First-principles data

Crystal	System	Theory	Remark	I_IR per cell (E ⊥ surface) [km/mol]
amorphous SiO2 with 4.1 OH per nm²	band of the antisymmetric C-H stretch of CH2 bonded to C and N (2 modes per cell) at the reacting site before the step O-H* + O-Hf(NEtMe)3* → (O)2Hf(NEtMe)2* + HNEtMe (earlier: Hf(NEtMe)4 binds at O-H and loses NEtMe as HNEtMe), 1.5 nm² cell	DFT (PBEsol)	not checked against measurements; one small patch, and a learned potential made the glass	9.3
hydrogen-terminated silicon (100)-(2×1) with one hydrogen atom at each end of every dimer	band of the Si-H stretch of SiH bonded to three Si (2 modes per cell) at the reacting site after the step Si-H* + Hf(NEtMe)4 → Si-Hf(NEtMe)3* + HNEtMe, 1.2 nm² per periodic cell	DFT (PBEsol)	not checked against measurements; the product may have lower forms	22